First-principles data

transition-state theory on r2SCAN+rVV10 (no better than guessing on published processes) gives the initial uptake of bis(tert-butylimido)bis(dimethylamido)molybdenum after the inhibitor aniline (100 Pa; a full layer wherever it stays) on bare TiN(100) versus amorphous Al2O3 with 7.2 OH per nm² (precursor at 10 Pa) (remark: this method missed its lab check on sticking probabilities; first steps on ideal surfaces, not a film's selectivity; one patch of a glass that a learned potential made; the slab has a lower form; this approach missed its lab check on selectivity; uptake on TiN(100) may be too low) a log10 of the uptake rate on TiN(100) over that on Al2O3 at 150 °C of -68.8. ωB97X-D3(BJ) predicts that gaseous ICl3⁻ (doublet, anion of: iodine trichloride) has a zero-point energy correction of 0.065 eV. r2SCAN meta-GGA gives a free-standing 1.24 nm thick (100) film of CoSi2 [Fm-3m] (9 atomic layers, both faces Si-terminated, with 7.1 N atoms/nm² adsorbed in an ordered layer on the top face) (remark: not checked against measurements) an energy of adsorption per nitrogen atom from 1/2 N2, negative when bound, neglecting zero-point vibrations of -1.01 eV. collision-limit rate theory on PBE0-D3(BJ)//ωB97X-D3(BJ) predicts that the gas-phase ligand exchange RuCp2 + Al(CH3)3 → Ru(CH3)Cp + Al(CH3)2Cp (remark: not checked against measurements; no saddle was found, and the real rate may be far lower; one step's saddle wasn't found in DFT) has a base-10 logarithm of an upper limit to the limiting high-pressure rate constant k∞ in cm³ molecule⁻¹ s⁻¹ at 100 °C of -48.2, a base-10 logarithm of an upper limit to the limiting high-pressure rate constant k∞ in cm³ molecule⁻¹ s⁻¹ at 200 °C of -39.4, a base-10 logarithm of an upper limit to the limiting high-pressure rate constant k∞ in cm³ molecule⁻¹ s⁻¹ at 300 °C of -33.6 and a base-10 logarithm of an upper limit to the limiting high-pressure rate constant k∞ in cm³ molecule⁻¹ s⁻¹ at 400 °C of -29.6. optB88-vdW//rev-vdW-DF2 predicts that an adlayer of atomic Si on Mo/Si-terminated tetragonal MoSi2(110) (1.25 nm² cell) (remark: not checked against measurements; lies above a mixture of thinner and denser layers in rev-vdW-DF2) has a mean formation energy per adsorbate at 5.6 per nm², against SiH4(g) and H2(g) of -0.29 eV and a mean formation energy per adsorbate at 8.0 per nm², against SiH4(g) and H2(g) of -0.26 eV. LAK on r2SCAN geometries predicts that an O atom (bonded to 1 In, 1 Ga and 1 Zn; 3.02 Å from the defect) at interstitial H (charge -1; as H on metal; nearest metals Zn at 1.6 Å, In at 2.1 Å, Zn at 2.1 Å, Ga at 3.0 Å and In at 3.2 Å) in low-density a-InGaZnO4 model with ρ = 4.75 g·cm⁻³ (remark: such values missed their lab check; a learned potential made the glass; usually not the lowest form at this charge) has a C_Q(¹⁷O) of 3.83 MHz. DFT-LDA gives anatase-type TiO2 with Si occupying 1 of the Ti sites in 16 formula units (stress-free) (remark: the same calculation in r2SCAN+rVV10 missed its lab check; these methods wrongly put other TiO2 phases below rutile) a total-energy difference (this phase minus rutile) of -23.2 meV per formula unit. HSE06 hybrid DFT predicts that an N vacancy near the interface of Si4O5N2 on Si(001) (0.4 Å into the amorphous Si4O5N2 from interface 1, at a site bonded to 3 Si) (remark: one site in one model) has a net magnetic moment (spin only) in charge state -1 of 0.00 μ_B and a nearest Si–Si spacing across the vacancy for q = -1 of 2.32 Å. B2GP-PLYP-D3(BJ)//ωB97X-D3(BJ) predicts that gaseous BH3(AsH3) (name: (arsine)trihydridoboron) (remark: not checked against measurements) has a vertical ionization energy of 11.12 eV, an AIE of 9.48 eV, an adiabatic electron affinity (AEA) with the anion as a loose complex of fragments of 0.36 eV and a VDE of the anion (dissociated into weakly bound fragments) of 2.60 eV. transition-state theory on r2SCAN+rVV10 predicts that the reaction O-H* + HfCp2Cl2 → O-Hf(C5H5)2Cl* + HCl (HfCp2Cl2 = dichlorobis(cyclopentadienyl)hafnium) at a full inhibitor layer of acetic acid (bound by AcOH + OH* → C2H3O2* + H2O; 3.4 per nm²) on a-SiO2 (4.1 OH/nm²) (1.45 nm² cell, gas at 10 Pa) (remark: not checked against measurements; a spectator ligand has slipped on or left its metal; an unconfirmed saddle; one patch of a glass that a learned potential made; the slab has a lower form; with estimated vibrations) has a log10(ν / s⁻¹) of the reaction out of the adsorbed state at 250 °C of 10.6 and a log10[k(250 °C)/s⁻¹] for the adsorbed precursor state reacting of -15.0. r2SCAN meta-GGA gives P at an interstitial site in trimolybdenum silicide [Pm-3n, no. 223] (remark: not checked against measurements; a host atom left its site as it relaxed) a relative formation energy of P (most stable site = 0) under extreme Mo-rich conditions, at which a native defect forms at no energy cost of 6.99 eV, a relative formation energy of P (most stable site = 0) under extreme Si-rich conditions, at which a native defect forms at no energy cost of 4.66 eV and a formation energy relative to the most stable P site, at the midpoint of the chemical potential range of 5.53 eV. rev-vdW-DF2//r2SCAN+rVV10 gives the reaction Ge-H* + WF6 → Ge-WF5* + HF (ligand exchange on a hydrogen-ended surface) on germanium (100)-(2×1) surface, dimer dangling bonds each saturated by one H (1.28 nm² cell) (remark: not checked against measurements) an E_ads of the unreacted molecule (negative = bound) of -0.30 eV, an energy of the separated products relative to the separated reactants of 0.82 eV, a product-complex energy relative to the separated reactants (products adsorbed, not yet desorbed) of 0.68 eV and a desorption energy of the gaseous product of 0.14 eV. HSE06 hybrid DFT gives Sn on Se's site in free-standing monolayer InSe a stable charge state at midgap Fermi level of 0.00 e, a highest accessible stable charge state q of 1 e and a most negative stable charge state of -1 e. rev-vdW-DF2 gives an antiparallel bilayer of SnS2 midway between AbC AcB and AbC BaC stacking (under a vertical pressure of 1 GPa, sites lettered from the bottom, anions in capitals) (remark: not checked against measurements; sensitive to the choice of valence shells) an enthalpy difference ΔH with respect to the AbC AcB stacking order of 29.56 meV per unit cell and a vertical separation between the closest atomic planes of neighboring layers of 2.914 Å. r2SCAN meta-GGA predicts that a Ba dopant on a Sc site in ordered Sc0.125Al0.875N [Cm, no. 8] (an ordered alloy) has a nearest-neighbour distance dNN of Ba (neighbour: N), charge +2 of 2.35 Å, a magnitude of the Ba displacement from its lattice site for defect charge +2 of 0.05 Å, a nearest-neighbour distance dNN of Ba (neighbour: N), charge +1 of 2.34 Å, a magnitude of the Ba displacement from its lattice site for defect charge +1 of 0.23 Å, a nearest-neighbour distance dNN of Ba (neighbour: N), charge 0 of 2.32 Å and a magnitude of the Ba displacement from its lattice site for defect charge 0 of 0.24 Å. HSE06 on r2SCAN geometries predicts that an O atom (bonded to 4 In at 2.15 to 2.27 Å) in amorphous indium gallium zinc oxide with an atomic ratio of In:Ga:Zn = 2:1:1 (defect-free, quenched sample 3) (remark: such values missed their lab check; a learned potential made the glass; the sign means little, as η is near 1) has a C_Q(¹⁷O) of 1.80 MHz.